We ran GW (G0W0@r2SCAN) on Rb4Ti2NH2OF15 (P1) and found that its calculated E_gap is 8.05 eV.

We ran r2SCAN+rVV10 on TiSbSe3 (Pnma) and found that its calculated E_gap is 0.00 eV.

We ran r2SCAN+rVV10 on LiGeTe2 (P-1) and found that its calculated E_gap is 0.58 eV.

When ScTiOsO6 (P1) is calculated with r2SCAN+U, the calculated E_gap is 1.02 eV.

When PbMnZrO5 (R-3) is calculated with r2SCAN+U+rVV10, the calculated E_gap is 1.59 eV.

When MnIr2 (P-3m1) is calculated with DFT-r2SCAN, the calculated E_gap is 0.00 eV.

When Co8NiGe (Cmmm) is calculated with DFT-r2SCAN, the calculated E_gap is 0.00 eV.

When Pt3Sb (I4/mmm) is calculated with HSE06 with spin-orbit coupling, the calculated E_gap is 0.00 eV.

We ran DFT-r2SCAN on Nb4BeSi (P4/mcc) and found that its calculated E_gap is 0.00 eV.

We ran DFT-HSE06 on Sr2Pb2MnFeTaWO12 (Cc) and found that its calculated E_gap is 1.99 eV.

We ran HSE06+D3 on MgGeO2(OH)2 (P21) and found that its calculated E_gap is 5.69 eV.

We ran DFT-r2SCAN on Cu3Sn (Cmcm) and found that its calculated E_gap is 0.00 eV. When Cu3Sn (phase not stated) is measured, the band gap is 0 eV (a metal, no gap).

We ran DFT-r2SCAN on ZnInGeN3 (Cc) and found that its calculated E_gap is 0.97 eV.

We ran DFT-HSE06 on SrCuZnF7 (P21/c) and found that its calculated E_gap is 3.76 eV.

We ran DFT-r2SCAN on Pd2O3 (Cmmm) and found that its calculated E_gap is 0.00 eV.

We ran DFT-HSE06 on YRu3Te3O18 (R32) and found that its calculated E_gap is 2.32 eV.

When ZnRh2SnO6 (Pca21) is calculated with r2SCAN+rVV10, the calculated E_gap is 0.71 eV.

We ran DFT-HSE06 on MgZn2Se3 (Cmc21) and found that its calculated E_gap is 2.88 eV.

We ran DFT-r2SCAN on HoMnFeGeC (C2/m) (remark: 4f levels left out) and found that its calculated E_gap is 0.00 eV.

We ran DFT-HSE06 on BaSr2Tc3O9 (P63/mmc) and found that its calculated E_gap is 2.75 eV.

We ran r2SCAN+rVV10 on MgMoF8 (P21212) and found that its calculated E_gap is 1.46 eV.

We ran DFT-r2SCAN on Y6Co13Cu5 (Amm2) and found that its calculated E_gap is 0.00 eV.

We ran DFT-r2SCAN on Zn3O2 (P42/mcm) and found that its calculated E_gap is 1.25 eV.

When ordered Cs0.5Rb0.5Cu2F6 (P21) is calculated with DFT-HSE06, the calculated E_gap is 1.25 eV.